{"formula": "SiO2(101) (α-cristobalite, 4.9 single silanols/nm²)", "case": "reaction O-InEt2* + H2O → O-InEt(OH)* + C2H6 (co-reactant's ligand exchange; following O-H* + InEt3 → O-InEt2* + C2H6; the grafted In is bonded to one O and one OH of the surface), lateral cell size 1.63 nm²", "xc": "HSE06-D3(BJ)//r2SCAN+rVV10 with a CCSD(T) cluster correction", "remark": "r2SCAN+rVV10 missed its lab check on barriers", "activation barrier (from the adsorbed state) [eV]": 1.32, "transition-state energy (relative to the separated reactants) [eV]": 0.58, "reverse barrier (from the adsorbed products) [eV]": 1.21}